r²SCAN predicts that Mg35Ir in P-6m2 has a calculated density of 2.22 g cm⁻³, an E_hull (compound itself excluded from the hull) of 21 meV per atom, a cohesive energy per atom of 1.89 eV per atom and a density of states at the Fermi level of 0.32 per eV per atom. r²SCAN gives MgNiIr4Zn2 in Pmm2 a calculated density of 14.78 g cm⁻³, an E_hull (compound itself excluded from the hull) of 94 meV per atom, a cohesive energy per atom of 4.90 eV per atom and a density of states at the Fermi level of 0.67 per eV per atom. r²SCAN gives Ta4WC4 in Pnma a calculated density of 14.98 g cm⁻³, an E_hull (compound itself excluded from the hull) of 29 meV per atom, a cohesive energy per atom of 8.39 eV per atom and a density of states at the Fermi level of 0.33 per eV per atom. r2SCAN+rVV10 predicts that Bi2O3 in Pnma has a calculated density of 9.38 g cm⁻³, an E_hull (compound itself excluded from the hull) of 77 meV per atom and a cohesive energy per atom of 3.96 eV per atom. As measured, Bi2O3 (P21/c) has a cohesive energy of 1735.6 kJ/mol (298 K, standard enthalpy of atomisation). As measured, Bi2O3 (phase not stated) has a density of 9.044 g/cm³ (from fused basic nitrate). r²SCAN gives WSi2 in Fddd a calculated density of 9.92 g cm⁻³, an E_hull (compound itself excluded from the hull) of 26 meV per atom, a cohesive energy per atom of 6.05 eV per atom and a density of states at the Fermi level of 0.04 per eV per atom. Measurements on WSi2 (tetragonal, I4/mmm) find a density of 9.87 g/cm³ (theoretical density). r2SCAN+rVV10 predicts that Cs2TeF4 in P4/mmm has a calculated density of 4.32 g cm⁻³ and a cohesive energy per atom of 3.54 eV per atom. r²SCAN gives Cu3MoAsSe3 in I-43m a calculated density of 5.70 g cm⁻³ and a cohesive energy per atom of 3.80 eV per atom. rev-vdW-DF2 predicts that AgGa6Br6Cl5 in P1 has a calculated density of 3.73 g cm⁻³ and an E_hull (compound itself excluded from the hull) of 61 meV per atom. r²SCAN predicts that Mn2Pd in I4/mmm has a calculated density of 8.05 g cm⁻³, an E_hull (compound itself excluded from the hull) of 21 meV per atom, a cohesive energy per atom of 3.86 eV per atom and a density of states at the Fermi level of 0.67 per eV per atom. r²SCAN predicts that ReSbO5 in P212121 has a calculated density of 5.24 g cm⁻³, an E_hull (compound itself excluded from the hull) of 51 meV per atom and a cohesive energy per atom of 5.07 eV per atom. r²SCAN gives SrMg9Pd3 in C2/m a calculated density of 3.86 g cm⁻³, an E_hull (compound itself excluded from the hull) of 42 meV per atom, a cohesive energy per atom of 2.63 eV per atom and a density of states at the Fermi level of 0.43 per eV per atom. r2SCAN+rVV10 gives Cs2LiCuTe2 in Ibam a calculated density of 5.04 g cm⁻³, an E_hull (compound itself excluded from the hull) of 67 meV per atom and a cohesive energy per atom of 2.99 eV per atom. r²SCAN predicts that La12ZrPd12Sn11 in Amm2 has a calculated density of 8.27 g cm⁻³, an E_hull (compound itself excluded from the hull) of 32 meV per atom, a cohesive energy per atom of 4.76 eV per atom and a density of states at the Fermi level of 0.33 per eV per atom. r²SCAN gives RhBe2Al in Fm-3m a calculated density of 5.65 g cm⁻³, an E_hull (compound itself excluded from the hull) of 299 meV per atom, a cohesive energy per atom of 4.58 eV per atom and a density of states at the Fermi level of 0.32 per eV per atom. r²SCAN predicts that Ir6CdSn2B3 in P-62m has a calculated density of 14.26 g cm⁻³, an E_hull (compound itself excluded from the hull) of 13 meV per atom, a cohesive energy per atom of 5.97 eV per atom and a density of states at the Fermi level of 0.29 per eV per atom. r²SCAN predicts that Mg3Te2I2 in P-3m1 has a calculated density of 4.52 g cm⁻³, an E_hull (compound itself excluded from the hull) of 37 meV per atom and a cohesive energy per atom of 2.83 eV per atom. r²SCAN gives Li4Ca4Si2S5 in R-3m a calculated density of 2.29 g cm⁻³, an E_hull (compound itself excluded from the hull) of 18 meV per atom, a cohesive energy per atom of 4.24 eV per atom and a density of states at the Fermi level of 0.07 per eV per atom. r²SCAN gives VWCoNiB2 in Pmn21 a calculated density of 10.61 g cm⁻³, an E_hull (compound itself excluded from the hull) of 22 meV per atom, a cohesive energy per atom of 6.21 eV per atom and a density of states at the Fermi level of 0.29 per eV per atom. r2SCAN+rVV10 gives Sc9Sn2N8 in P-3m1 a calculated density of 4.99 g cm⁻³, an E_hull (compound itself excluded from the hull) of 31 meV per atom, a cohesive energy per atom of 6.33 eV per atom and a density of states at the Fermi level of 0.21 per eV per atom. r²SCAN gives Li5Ta6Se12 in P-31m a calculated density of 7.97 g cm⁻³, an E_hull (compound itself excluded from the hull) of -3 meV per atom, a cohesive energy per atom of 4.88 eV per atom and a density of states at the Fermi level of 0.19 per eV per atom. r²SCAN gives Zr3Mn3Sn2Si in P-62m a calculated density of 6.89 g cm⁻³, an E_hull (compound itself excluded from the hull) of 15 meV per atom, a cohesive energy per atom of 4.73 eV per atom and a density of states at the Fermi level of 0.46 per eV per atom. r2SCAN+rVV10 gives BiZn7O3F13 in P21 a calculated density of 5.69 g cm⁻³, an E_hull (compound itself excluded from the hull) of 37 meV per atom and a cohesive energy per atom of 3.76 eV per atom. r²SCAN predicts that Ba2La2CuO3N2 in Immm has a calculated density of 6.58 g cm⁻³, a cohesive energy per atom of 5.37 eV per atom and a density of states at the Fermi level of 0.091 per eV per atom. r²SCAN gives Lu2Zr2O7 in P-1 (NM calculation) a calculated density of 6.63 g cm⁻³ and a cohesive energy per atom of 7.35 eV per atom.